{"compound": "amorphous Si₀.₄₅Y₀.₃₆Al₀.₁₉O₁.₇₂₅", "method": "r²SCAN", "remark": "a learned potential made the glass", "calculated E_g (with band tails) [eV]": 4.54}
{"compound": "amorphous Si43.5Al40.5Y16 oxide", "method": "HSE", "remark": "a learned potential made the glass", "calculated E_g (with band tails) [eV]": 5.72}
{"compound": "amorphous Si₀.₅₉Al₀.₂₉Sr₀.₁₂O₁.₇₃₅", "method": "HSE", "remark": "a learned potential made the glass", "calculated E_g (with band tails) [eV]": 5.72}
{"compound": "amorphous Mg₀.₃₆Si₀.₃Al₀.₂₉Ti₀.₀₅O₁.₄₉₅", "method": "r²SCAN", "remark": "a learned potential made the glass", "calculated E_g (with band tails) [eV]": 3.64}
{"compound": "amorphous Al₀.₇₄Mg₀.₂₆O₁.₃₇", "method": "HSE", "remark": "a learned potential made the glass", "calculated E_g (with band tails) [eV]": 5.03}
{"compound": "amorphous La₀.₅Si₀.₄₃Ti₀.₀₇O₁.₇₅", "method": "HSE", "remark": "a learned potential made the glass", "calculated E_g (with band tails) [eV]": 5.25}
{"compound": "amorphous SiAlYOxNy (Si:Al:Y = 43.5:40.5:16, O:N = 75:25)", "method": "r²SCAN", "remark": "a learned potential made the glass", "calculated E_g (with band tails) [eV]": 3.35}
{"compound": "amorphous Ta₀.₄₅Al₀.₃₅Y₀.₂O₁.₉₅", "method": "HSE", "remark": "a learned potential made the glass", "calculated E_g (with band tails) [eV]": 4.97}
{"compound": "amorphous Al₀.₇₄Sc₀.₂₆O₁.₅", "method": "HSE", "remark": "a learned potential made the glass", "calculated E_g (with band tails) [eV]": 5.35}
{"compound": "amorphous Si₀.₇₄Sr₀.₂₆O₁.₇₄", "method": "HSE", "remark": "a learned potential made the glass", "calculated E_g (with band tails) [eV]": 5.28}
{"compound": "amorphous Si₀.₇₃La₀.₂Ta₀.₀₇O₁.₉₃₅", "method": "HSE", "remark": "a learned potential made the glass", "calculated E_g (with band tails) [eV]": 5.20}
{"compound": "amorphous Si₀.₃₅Mg₀.₂₉Ta₀.₂₄Al₀.₁₂O₁.₇₇", "method": "HSE", "remark": "a learned potential made the glass", "calculated E_g (with band tails) [eV]": 5.28}
{"compound": "amorphous Al₀.₅₇Si₀.₄₃O₁.₇₁₅", "method": "HSE", "remark": "a learned potential made the glass", "calculated E_g (with band tails) [eV]": 5.64}
{"compound": "amorphous Si93Mg7 oxynitride with 16% N", "method": "HSE", "remark": "a learned potential made the glass", "calculated E_g (with band tails) [eV]": 4.91}
{"compound": "amorphous Sr₀.₅Al₀.₂₉Si₀.₂₁O₁.₃₅₅", "method": "r²SCAN", "remark": "a learned potential made the glass", "calculated E_g (with band tails) [eV]": 3.98}
{"compound": "amorphous La₀.₅Al₀.₃₅Si₀.₁₅O₁.₅₇₅", "method": "HSE", "remark": "a learned potential made the glass", "calculated E_g (with band tails) [eV]": 5.31}
{"compound": "amorphous Al47Mg29Ta24 oxide", "method": "HSE", "remark": "a learned potential made the glass", "calculated E_g (with band tails) [eV]": 5.29}
{"compound": "amorphous Si₀.₈La₀.₂O₁.₉", "method": "HSE", "remark": "a learned potential made the glass", "calculated E_g (with band tails) [eV]": 5.70}
{"compound": "amorphous Si48.5Al40.5Y11 oxide", "method": "r²SCAN", "remark": "a learned potential made the glass", "calculated E_g (with band tails) [eV]": 4.56}
{"compound": "amorphous Al₀.₆₃Mg₀.₂₉Ta₀.₀₈O₁.₄₃₅", "method": "HSE", "remark": "a learned potential made the glass", "calculated E_g (with band tails) [eV]": 4.99}
{"compound": "amorphous Al₀.₄₀₅La₀.₃₆Si₀.₁₆₅Ta₀.₀₇O₁.₆₅₃", "method": "HSE", "remark": "a learned potential made the glass", "calculated E_g (with band tails) [eV]": 5.50}
{"compound": "amorphous Ta₀.₄₅Si₀.₃₃Al₀.₂₂O₂.₁₁₅", "method": "HSE", "remark": "a learned potential made the glass", "calculated E_g (with band tails) [eV]": 4.90}
{"compound": "amorphous Y₀.₃₆Si₀.₃₅Al₀.₂₉O₁.₆₇₅", "method": "r²SCAN", "remark": "a learned potential made the glass", "calculated E_g (with band tails) [eV]": 4.61}
{"compound": "amorphous Si59.5Al40.5 oxynitride with 22% N", "method": "r²SCAN", "remark": "a learned potential made the glass", "calculated E_g (with band tails) [eV]": 3.79}
{"compound": "amorphous Ta₀.₄₅Al₀.₃₅La₀.₂O₁.₉₅", "method": "HSE", "remark": "a learned potential made the glass", "calculated E_g (with band tails) [eV]": 5.06}
{"compound": "amorphous Al₀.₄₀₅Y₀.₃Si₀.₂₉₅O₁.₆₄₇", "method": "HSE", "remark": "a learned potential made the glass", "calculated E_g (with band tails) [eV]": 5.44}
{"compound": "amorphous Si₀.₅₁₅Al₀.₄₀₅Y₀.₀₈O₁.₇₅₈", "method": "HSE", "remark": "a learned potential made the glass", "calculated E_g (with band tails) [eV]": 5.83}
{"compound": "amorphous Al₀.₄₀₅Si₀.₃₃₅La₀.₂₆O₁.₆₆₇", "method": "r²SCAN", "remark": "a learned potential made the glass", "calculated E_g (with band tails) [eV]": 4.30}
{"compound": "amorphous Al₀.₄₀₅Si₀.₂₆₅La₀.₂₂Y₀.₁₁O₁.₆₃₂", "method": "HSE", "remark": "a learned potential made the glass", "calculated E_g (with band tails) [eV]": 5.58}
{"compound": "amorphous SiAlOxNy (Si:Al = 59.5:40.5, O:N = 80:20)", "method": "HSE", "remark": "a learned potential made the glass", "calculated E_g (with band tails) [eV]": 4.59}
{"compound": "amorphous Al56Si44 oxide", "method": "HSE", "remark": "a learned potential made the glass", "calculated E_g (with band tails) [eV]": 5.69}
{"compound": "amorphous AlSiYOxNy (Al:Si:Y = 47:35:18, O:N = 80:20)", "method": "HSE", "remark": "a learned potential made the glass", "calculated E_g (with band tails) [eV]": 4.63}